{"compound": "CoI2 (cobalt(II) iodide)", "space_group": "P-4m2, tetragonal", "method": "r²SCAN+rVV10", "formation energy from the elements [eV atom⁻¹]": -0.25, "observed": "CoI2 (CdI2 type, P-3m1): formation enthalpy = -89 kJ/mol, or -0.307 eV/atom"}
{"compound": "BeCdSi2P4", "space_group": "I-42m", "method": "DFT (PBE)", "formation energy from the elements [eV atom⁻¹]": -0.24}
{"compound": "Lu5YCr2O12", "space_group": "P1, triclinic", "method": "DFT (PBEsol)", "formation energy from the elements [eV atom⁻¹]": -3.21}
{"compound": "CsCdP", "space_group": "P4/nmm", "method": "r²SCAN+rVV10", "formation energy from the elements [eV atom⁻¹]": -0.49}